Q: What does r2SCAN+rVV10 give for RuNbO5 (space group C2)?
A: The maximum local magnetic moment is 1.17 μ_B, the magnetic polarization J is 0.00 T and the lowest energy among non-FM spin configurations, referenced to FM is -200 meV per magnetic atom.

Task: estimate the r2SCAN+rVV10 result for Ba2Ta4Se3S5 (space group Pmc2_1).
Answer: magnetization M 0.0 Bohr magnetons per atom

Task: estimate the r²SCAN result for BaSr3Fe6O12Te2 (space group C2/m).
Answer: enthalpy of formation -2.1 eV per atom

Q: What does r²SCAN give for La2Fe5Ir12 (space group R-3m)?
A: The average volume per atom is 16 A^3/atom.

Task: estimate the GGA-PBEsol result for CrNbN (space group P4/nmm).
Answer: B_0 307 GPa

Q: What does r²SCAN give for Ag2PdO2 (space group Immm)?
A: The density is 8.63 g cm⁻³ and the atomization energy per atom is 3.42 eV per atom.

Q: What does r²SCAN give for the (010) surface of LiSiB6 (space group Cmce)?
A: The surface energy σ is 2.4 J m-2.

Task: estimate the r²SCAN result for Sc2Fe3Co (space group R-3m).
Answer: B_0 128 GPa

Task: estimate the HSE result for FeMoO3 (space group C2/m).
Answer: enthalpy of formation -1.7 eV per atom

Q: What does r²SCAN give for BaPrZnSbO6 (space group R3)?
A: The density is 7.04 g cm⁻³ and the energy relative to the most stable decomposition products is 36 meV/atom.

Task: estimate the r2SCAN+U result for Mg2V5O8 (space group P4_2/mmc).
Answer: B_0 189 GPa

Q: What does r²SCAN give for Mg3VO4 (space group P2/c)?
A: The shear modulus of elasticity is 127 GPa and the E is 305 GPa.

Q: What does r²SCAN give for Fe2Rh3Si (space group P-3m1)?
A: The density is 9.51 g cm⁻³, the energy relative to the most stable decomposition products is 45 meV/atom, the atomization energy per atom is 5.50 eV per atom and the total DOS at the Fermi energy is 0.71 per eV per atom.

Q: What does r2SCAN+U give for RbFeO2 (space group Cc)?
A: The shear modulus of elasticity is 23 GPa and the E is 61 GPa.

Q: What does r²SCAN give for MnPd4 (space group I4/m)?
A: The magnetization M is 0.0 Bohr magnetons per atom.

Q: What does r²SCAN give for LaCr4N4 (space group I4/m)?
A: The magnetization M is 0.0 Bohr magnetons per atom.